triclinic Ba11 Hf5 S23 (space group P-1) by r²SCAN+rVV10 -> volume 28 Å³/atom
rhombohedral C4H2BN (space group R3m) by the study of doping limits (r²SCAN+rVV10, against HSE06's band edges) -> p-type doping limit above the valence-band top -1.40 eV, n-type doping limit below the conduction-band bottom 0.54 eV
orthorhombic In1 Ni2 Sc2 (space group Cmmm) by r2SCAN -> shear modulus 40 GPa, Young's modulus 105 GPa
orthorhombic Cu1 Hf1 Na1 Se3(101) surface (space group Pnma) by r2SCAN -> surface energy 0.4 J/m2
ScV2C2 (space group R-3m), (01-15) surface by r2SCAN -> surface energy 1.9 J/m2
orthorhombic Be3 Cd1 Se4 (space group Pmn2_1) by HSE06 -> computed band gap 3.6 eV
triclinic Ga15 Hf1 Ir1 O40 Sn7 (space group P1) by r²SCANh -> computed band gap 1.7 eV
tetragonal Ca1 Ga1 Ni1 (space group P4/nmm) by PBEsol -> density 4.80 g/cm³, energy above competing phases 24 meV/atom, states at Fermi level 0.72 per eV per atom
orthorhombic cobalt digermanide (space group Cmce) by r2SCAN -> volume 14 Å³/atom
cubic F6 K8 Si1 Te3 (space group Pm-3m) by HSE06 -> volume 30 Å³/atom
trigonal As6 Ca1 La4 Na1 Pt6 (space group P-3m1) by r2SCAN -> volume 22 Å³/atom
Nb8N9 (space group I-4m2) by r2SCAN -> formation energy -1.3 eV/atom
rhombohedral Cl1 O3 Sb1 Zn1 (space group R-3) by r²SCAN+rVV10 -> density 3.65 g/cm³, energy above competing phases 191 meV/atom, cohesive energy 3.81 eV/atom
cubic Ba3 Ca1 O12 Ti4 (space group Im-3m) by r2SCAN -> volume 12 Å³/atom
orthorhombic Ba1 Ce2 N4 Zr1 (space group Cmmm) by r2SCAN -> volume 16 Å³/atom
orthorhombic Bi1 O8 Sc2 Ta1 (space group Imm2) by r²SCAN+rVV10 -> net magnetic moment 0.0 μB/atom